Computed values

Calculations on tetragonal HgCdTe2(100) [zincblende (110)] on tetragonal BaS3(001) with r2SCAN+rVV10 yield a work of separation of 0.388 J/m², a shortest distance across of 2.67 Å and an interface dipole of 0.113 eV.
Calculations on hexagonal Ru2B3(10-12) on hexagonal CdS(10-10) with r2SCAN+rVV10 (remark: this method failed a lab check: work of separation) yield a work of separation of 1.42 J/m².
With r2SCAN+rVV10, we obtain for columbite MgNb2O6(100) on hexagonal GaN(11-20) a work of separation of 1.42 J/m², a shortest distance across of 2.00 Å and an interface dipole of -1.89 eV.
With r2SCAN+rVV10, we obtain for Cmc21 Si2N2O(010) on R-3m RbSmSe2(10-14) a work of separation of 1.77 J/m², a shortest distance across of 2.34 Å and an interface dipole of 1.93 eV.
Calculations on cubic SrZrO3(110) on tetragonal MgF2(110), coincidence cell 3 with r2SCAN+rVV10 yield a work of separation of 1.56 J/m², a shortest distance across of 1.96 Å and an interface dipole of -1.23 eV.
With r2SCAN+rVV10, we obtain for tetragonal ZnSnAs2(110) on tetragonal BaTiO3(110) a work of separation of 1.06 J/m², a shortest distance across of 2.03 Å and an interface dipole of 1.38 eV.
Calculations on tetragonal MnGa(001) on perovskite CaSnO3(010) with r2SCAN+rVV10 (remark: this method failed a lab check: work of separation) yield a work of separation of 2.51 J/m².
Calculations on rhombohedral Bi2Te3(0001) on monoclinic AlNbO4(20-1) with r2SCAN+rVV10 yield a work of separation of 0.252 J/m², a shortest distance across of 3.07 Å and an interface dipole of -0.502 eV.
With r2SCAN+rVV10, we obtain for monoclinic MgWO4(11-1) on hexagonal CuI(10-10) a work of separation of 0.234 J/m², a shortest distance across of 2.11 Å and an interface dipole of -0.375 eV.
With r2SCAN+rVV10, we obtain for fluorite-type PtIn2(111) on cubic K2SnCl6(111) (remark: this method failed a lab check: work of separation) a work of separation of 0.401 J/m².
With r2SCAN+rVV10, we obtain for hexagonal La(0001) on tetragonal Nb5Se4(110) a work of separation of 1.95 J/m², a shortest distance across of 2.94 Å and a contact potential of -0.414 eV.
With r2SCAN+rVV10, we obtain for F-43m BAs(110) on P-4m2 AlInAs2(112) [zincblende (110)] a work of separation of 1.39 J/m², a shortest distance across of 2.06 Å and an interface dipole of 0.690 eV.
With r2SCAN+rVV10, we obtain for rutile RuO2(110) on hexagonal CdS(11-20) (remark: this method failed a lab check: work of separation) a work of separation of 0.734 J/m².
Calculations on tetragonal Sn(100) on hexagonal NdGa2(10-11), coincidence cell 2 with r2SCAN+rVV10 yield a work of separation of 1.39 J/m², a shortest distance across of 2.74 Å and a contact potential of 0.237 eV.
With r2SCAN+rVV10, we obtain for hcp Os(0001) on tetragonal AlInAs2(100) [zincblende (110)] (remark: this method failed a lab check: work of separation) a work of separation of 2.82 J/m².
With r2SCAN+rVV10, we obtain for Pnma SrCaSi(001) on Pna21 ZnSiN2(010), fit 3 a work of separation of 1.67 J/m², a shortest distance across of 1.80 Å and an interface dipole of -1.98 eV.
Calculations on orthorhombic Ca3GeO(121) on cubic Si(110), coincidence cell 2 with r2SCAN+rVV10 yield a work of separation of 1.63 J/m², a shortest distance across of 2.56 Å and an interface dipole of -2.84 eV.
With r2SCAN+rVV10, we obtain for orthorhombic Gd3GaO6(110) on orthorhombic GeS(001) a work of separation of 0.813 J/m², a shortest distance across of 1.91 Å and an interface dipole of -1.55 eV.
Calculations on cubic TiN(100) on tetragonal AlInAs2(001) [zincblende (100)] with r2SCAN+rVV10 (remark: this method failed a lab check: work of separation) yield a work of separation of 1.04 J/m².
With r2SCAN+rVV10, we obtain for C15 YPt2(111) on tetragonal CoPt(101) a work of separation of 3.69 J/m², a shortest distance across of 2.72 Å and a contact potential of -1.34 eV.
Calculations on hexagonal PtSb(10-10) on hexagonal YB2(11-20) with r2SCAN+rVV10 yield a work of separation of 1.96 J/m², a shortest distance across of 2.24 Å and a contact potential of 1.56 eV.
Calculations on monoclinic CuAl(10-1) on triclinic In4Sn3O12(001) with r2SCAN+rVV10 (remark: this method failed a lab check: work of separation) yield a work of separation of 2.73 J/m².
Calculations on rhombohedral LaCuO3(01-12) on orthorhombic IrGe(001) with r2SCAN+rVV10 yield a work of separation of 3.14 J/m², a shortest distance across of 1.82 Å and a contact potential of 1.61 eV.
Calculations on cubic SiC2N4(111) on rhombohedral AlF3(0001) with r2SCAN+rVV10 yield a work of separation of 1.10 J/m², a shortest distance across of 1.70 Å and an interface dipole of -1.70 eV.
Calculations on WC-type MoP(10-10) on monoclinic HfZrO4(001) [ferroelectric hafnia (100)] with r2SCAN+rVV10 (remark: this method failed a lab check: work of separation) yield a work of separation of 0.831 J/m².
With r2SCAN+rVV10, we obtain for hexagonal BN(0001) on tetragonal TeO2(101) a work of separation of 0.310 J/m², a shortest distance across of 3.09 Å and an interface dipole of -0.207 eV.
With r2SCAN+rVV10, we obtain for SrO(001) with an Ag(001) overlayer (remark: this method failed a lab check: a work of adhesion's change between two substrates) a work of separation of 0.720 J/m², a work of adhesion (at most twice the metal's surface energy) of 0.716 J/m² and a contact angle of 117 degrees.
Calculations on Fm-3m NaBr(110) on Cc Cu2SiS3(010), fit 2 with r2SCAN+rVV10 yield a work of separation of 0.299 J/m², a shortest distance across of 2.39 Å and an interface dipole of -1.81 eV.
With r2SCAN+rVV10, we obtain for fluorite CaF2(110) on β-Ba2TiO4(10-1) a work of separation of 0.994 J/m², a shortest distance across of 2.23 Å and an interface dipole of -0.292 eV.
With r2SCAN+rVV10, we obtain for Fm-3m Al(100) on Cmc21 Ca3Ti2O7(100) (remark: this method failed a lab check: work of separation) a work of separation of 1.53 J/m².
Calculations on Pm-3m MgAu(110) on P63/mmc WSe2(0001) with r2SCAN+rVV10 (remark: this method failed a lab check: work of separation) yield a work of separation of 0.536 J/m².
Calculations on body-centered tetragonal In(110) on B2 TbMg(100) with r2SCAN+rVV10 yield a work of separation of 2.29 J/m², a shortest distance across of 3.08 Å and a contact potential of 1.19 eV.